dissociation of gaseous P(CF3) into P and CF3 by B2GP-PLYP-D3(BJ)//ωB97X-D3(BJ) (remark: not checked against measurements) => bond dissociation energy at 0 K 2.53 eV
wurtzite AlN with 12.5% Ca and 12.5% Sn on the cation sublattice, 0 GPa, Al36Ca6Sn6N48 quasirandom supercell, single configuration, one polar domain by r²SCAN+rVV10 => clamped-ion piezoelectric constant e33 -0.43 C/m², internal-strain part of the piezoelectric constant e33 1.95 C/m², clamped-ion elastic constant C33 404 GPa
BaPdSi3 (I4mm, No. 107), cell and coordinates from the r²SCAN meta-GGA by HSE06 + Boltzmann transport with a constant mean free path (remark: not checked against measurements) => transverse orbital magnetoresistance Δρ/ρ (averaged over three axes, with field times mean free path at 100 T nm) 1.2 %, transverse orbital magnetoresistance Δρ/ρ (averaged over three axes, with field times mean free path at 1000 T nm) 36 %, longitudinal orbital magnetoresistance Δρ/ρ (averaged over three axes, with field times mean free path at 100 T nm) 0.64 %, longitudinal orbital magnetoresistance Δρ/ρ (averaged over three axes, with field times mean free path at 1000 T nm) 15 %
a-InGaZnO4 at a low density of 5.24 g/cm³, O atom (bonded to 1 In, 2 Ga and 1 Zn at 1.85 to 2.39 Å), quenched structure 2, no defects by r2SCAN meta-GGA (remark: such values missed their lab check; a learned potential made the glass; the sign means little, as η is near 1) => quadrupole coupling C_Q of ¹⁷O 4.25 MHz, field-gradient asymmetry η 0.90
isolated system of one neutral chlorine atom and one neutral cadmium atom, energetically lowest electronic state obtained by scalar-relativistic r²SCAN => highest occupied orbital energy (0.7 Å apart) -3.48 eV, highest occupied orbital energy (0.8 Å apart) -3.41 eV, highest occupied orbital energy (0.9 Å apart) -3.58 eV, highest occupied orbital energy (1 Å apart) -3.70 eV, highest occupied orbital energy (1.1 Å apart) -3.81 eV, highest occupied orbital energy (1.2 Å apart) -3.94 eV
the aqueous equilibrium [VO(OH)2(H2O)2] ⇌ [VO(OH)3(H2O)]⁻ + H⁺ by LC-ωPBE-D3(BJ)/SMD//B3LYP-D4 with no outer waters and a literature proton hydration energy (remark: the same calculation in ωB97M-V/SMD missed its lab check; the method's mean absolute error on like measurements is 4.1 log units) => pKa at 25 °C 8.3
clean silicon (001) surface with a 2×1 reconstruction, reaction C2H2(g) → C2H2* (addition to dangling bonds; one C atom bonds to each site) at neighbouring atoms of two dimers in one row (bare Si and bare Si), 2.36 nm² slab cell by HSE06-D3(BJ)//r²SCAN+rVV10 (remark: not checked against measurements; a state with two lone dangling bonds may have a lower, spin-polarized form; other bonds change too) => reaction energy (from the separated reactants to the product) -2.92 eV
F on O's site in amorphous In-Ga oxide (In:Ga = 1:1), at an O site originally bonded to Ga at 1.98 Å, Ga at 2.04 Å, In at 2.16 Å, In at 2.54 Å, Fermi level at the conduction band minimum, against ½F2 and ½O2 by r2SCAN meta-GGA (remark: a learned potential made the glass; not checked against measurements; one site in one model; in a larger cell the conduction band may take its electrons) => formation energy (charge -1) 0.97 eV
parallel-plate capacitor of wurtzite-type Al0.67Sc0.33N(0001) with both Pt(111) plates grounded, 8 cation planes thick, ordered alloy with zigzag chains of the rarer cation, fcc Pt strained to fit the film, abrupt single-domain model, with 1/3 H added for each outermost cation at its top interface, polarized away from the top interface by RPBE on r²SCAN+rVV10 geometries (remark: not checked against measurements; includes any change in the interface's reconstruction) => energy change from the stoichiometric interface (relative to H2 at 0 K, uncorrected) -0.41 eV per H added
vacuum-separated HfO2 (100) slab containing 6 cation planes and constructed from the nonpolar orthorhombic structure (space group Pbcn), top and bottom surfaces each with 1 HF added per 30 Å², Miller indices of the 4.9 × 5.7 × 5.2 Å cell by one-shot HSE06 on r²SCAN+rVV10 orbitals and geometries (remark: not checked against measurements; sensitive to the arrangement of H; the k-mesh can miss a band edge) => ionisation energy (mean of both faces) 8.97 eV, electron affinity (mean of both faces) 2.59 eV, theoretical band gap (counting any surface states) 6.4 eV
N2H4* dissociation to 2 NH2* on the Mo(110) surface covered with 7.1 NH per nm², simulation cell of 1.12 nm² in the surface plane by harmonic transition-state theory on RPBE//rev-vdW-DF2 (remark: the layer has a lower arrangement that the search missed; the search may have missed a lower arrangement of the layer; any barrier to entering the layer is left out) => log10 of the reaction probability per collision from the gas (300 °C, if the layer doesn't block it) -4.7
adsorbed HCl on the Mo–Si-terminated t-MoSi2(110) surface (t = tetragonal) by rev-vdW-DF2 (remark: this method missed its lab check; some starts fell apart, so it may be short-lived) => adsorption energy (negative if bound) -0.51 eV
the gas-phase reaction Sc(EtCp)3 → Sc(EtCp)2 + EtCp by a collision-limit estimate on ωB97M-V//PBE0-D3(BJ) (remark: not checked against measurements) => log10 of an upper bound on the high-pressure rate constant in s⁻¹ (200 °C) -11.5, log10 of an upper bound on the high-pressure rate constant in s⁻¹ (300 °C) -5.8, log10 of an upper bound on the high-pressure rate constant in s⁻¹ (400 °C) -1.8
Al–O bond-breaking reaction of the Al2O3 model cluster Al(OH)2(H2O)-OAl(OH)2(H2O) with HO2⁻ (O–O bond retained) in water, 3 additional explicit H₂O, etchant at 1 mol L⁻¹, path starting with binding of the new group at the metal center by ωB97M-V/SMD//B3LYP-D4 (remark: this method missed its lab check; the metal has fewer neighbors than in many solids, so may react far more easily than its film; the metal may hold too few waters; ωB97M-V's barriers on metals are below measured ones; forms with a further bridge, which can be much lower, were left out) => gas-phase electronic part of the Gibbs energy barrier at 25 °C 39.1 kJ/mol, continuum solvation part of the Gibbs energy barrier at 25 °C 8.8 kJ/mol, zero-point part of the Gibbs energy barrier at 25 °C -2.3 kJ/mol, thermal enthalpy part of the Gibbs energy barrier at 25 °C -2.7 kJ/mol, entropic (-TΔS) part of the Gibbs energy barrier at 25 °C 6.3 kJ/mol
α-quartz SiO2(10-10) with 7.6 vicinal silanols per nm², reaction O-H* + SiMe3(NMe2) → O-SiMe3* + HNMe2 (first ligand exchange), 1.31 nm² slab cell by HSE06-D3(BJ)//r²SCAN+rVV10 (remark: r2SCAN+rVV10 missed its lab check on barriers; a barrierless path may exist; a higher saddle may lie on the way; a lower path may exist; other bonds change too; the saddle covers only a later part of the step) => reverse barrier (from the adsorbed products) 1.81 eV, overall barrier (largest rise from any state to a later one, desorption included) 1.00 eV
amorphous silicon nitride with 20 at.% incorporated H (SiN:H, simulated as Si44N62H26), reaction Si-H + CH3OH → Si-OCH3 + H2 of one molecule with one Si-H bond, at one 1.47 Å bond picked for a low transition state, with the attacked Si bonded to 1 H and 3 N, and the leaving H to 1 Si, with the molecule beside it, before it reacts by r²SCAN+rVV10 (remark: the glass is a bond-switching model) => Bader charge of the attacked Si 2.96 e, Bader charge of the leaving H -0.66 e, Bader charge of the molecule's O -1.21 e, Bader charge of the transferred H 0.62 e